Simulation summary

When α-Sn ((001)-plane biaxial strain: +3%) is calculated with GGA-PBE, the density of electronic states g(E) within roughly 0.2 eV on either side of the Fermi level is 0.115 states/eV per atom, the E_strain is 10.24 meV per atom and the mean in-plane stress σ∥ (positive = tensile) is 1.463 GPa. When HfZrC2 (P4/mmm) is calculated with GGA-PBE, the density of electronic states g(E) within roughly 0.2 eV on either side of the Fermi level is 0.141 states/eV per atom. When Ti3MoAl2N2 (P3m1) is calculated with GGA-PBE, the density of electronic states g(E) within roughly 0.2 eV on either side of the Fermi level is 0.434 states/eV per atom. We ran GGA-PBE on LiMg2P2 (I4/mmm) and found that its density of electronic states g(E) within roughly 0.2 eV on either side of the Fermi level is 0.377 states/eV per atom. We ran GGA-PBE on AlB2-type ScB2 (P6/mmm) and found that its density of electronic states g(E) within roughly 0.2 eV on either side of the Fermi level is 0.303 states/eV per atom and its ⟨vF⟩ is 6.045 10⁵ m/s. When Zr3Hf (Pm-3m) is calculated with GGA-PBEsol, the density of electronic states g(E) within roughly 0.2 eV on either side of the Fermi level is 1.401 states/eV per atom, the ⟨vF⟩ is 4.628 10⁵ m/s, the directionally averaged bare plasma frequency is 6.496 eV and the orientation-averaged ρλ product is 6.028 10⁻¹⁶ Ω m². We ran PW91 on HfMoN (P3m1) and found that its density of electronic states g(E) within roughly 0.2 eV on either side of the Fermi level is 0.324 states/eV per atom and its ⟨vF⟩ is 5.506 10⁵ m/s. We ran LAK on PbAl2C2 (P-3m1) and found that its density of electronic states g(E) within roughly 0.2 eV on either side of the Fermi level is 0.213 states/eV per atom. We ran r²SCAN on PtRh (R-3m) and found that its density of electronic states g(E) within roughly 0.2 eV on either side of the Fermi level is 1.637 states/eV per atom and its ⟨vF⟩ is 4.394 10⁵ m/s. We ran GGA-PBEsol on MoRuRhAl (P4mm) and found that its density of electronic states g(E) within roughly 0.2 eV on either side of the Fermi level is 0.636 states/eV per atom, its ⟨vF⟩ is 5.001 10⁵ m/s, its GH is 127.3 GPa, its Young's modulus E in the Hill approximation is 327.3 GPa, its elastic modulus C11 is 453.1 GPa and its elastic modulus C12 is 105.5 GPa. When L11 PtCu (R-3m) is calculated with r²SCAN+rVV10, the density of electronic states g(E) within roughly 0.2 eV on either side of the Fermi level is 0.391 states/eV per atom and the ⟨vF⟩ is 7.983 10⁵ m/s. When C15 ZrMo2 (Fd-3m) (-2.4% biaxial strain in the (001) plane) is calculated with RPBE, the density of electronic states g(E) within roughly 0.2 eV on either side of the Fermi level is 0.544 states/eV per atom. When rutile-type RhO2 is calculated with LDA, the density of electronic states g(E) within roughly 0.2 eV on either side of the Fermi level is 0.583 states/eV per atom. When TaW2N3 (P-62m) is calculated with GGA-PBEsol (remark: doubtful), the density of electronic states g(E) within roughly 0.2 eV on either side of the Fermi level is 0.458 states/eV per atom. We ran RPBE on TiWMoNi (F-43m) and found that its density of electronic states g(E) within roughly 0.2 eV on either side of the Fermi level is 1.253 states/eV per atom and its ⟨vF⟩ is 2.643 10⁵ m/s. We ran PW91 on cubic ScN and found that its density of electronic states g(E) within roughly 0.2 eV on either side of the Fermi level is 0.020 states/eV per atom.